1. ZnK6S4 [P6_3mc]: r2SCAN+rVV10 mean atoms-in-molecules (AIM) basin volume for K 21.9 Å³, mean atoms-in-molecules (AIM) basin volume for Zn 13.5 Å³, mean atoms-in-molecules (AIM) basin volume for S 38.6 Å³
2. NbTi8AlCa10Si10O50 [P-1]: r²SCAN hole effective mass at 16° from the a axis 2.1 m₀, mh* (16° from b*) 3.8 m₀